First-principles data

At the r²SCAN on PBEsol geometries level, randomly distributed substitutional Ar on Al sites in aluminium (space group #225) (2.9 per 100 lattice sites) (remark: many defects may have changed form on relaxing) shows a g(EF), electronic density of states per atom at the Fermi level of 0.39 states/(eV atom).
According to r²SCAN on PBEsol geometries, randomly placed Nb atoms on Cu sites in Cu (space group Fm-3m) (12.0 per 100 lattice sites) has a g(EF), electronic density of states per atom at the Fermi level of 0.45 states/(eV atom).
At the PBEsol + non-self-consistent spin-orbit coupling on rescaled r²SCAN geometries level, an isolated 2.93 nm thick (100) slab of hafnium(III) nitride (space group #225) (13 atomic layers) shows a g(EF), electronic density of states per atom at the Fermi level of 0.281 states/(eV atom).
At the DFT-PBEsol level, randomly distributed substitutional Mo on Rh sites in elemental rhodium (space group #225) (5.8 per 100 lattice sites) shows a g(EF), electronic density of states per atom at the Fermi level of 1.2 states/(eV atom).